Simulation summary

Crystal  Space group  Method  E_f [eV per atom]
K4Mn15Se21  C2/m  r2SCAN meta-GGA  -0.93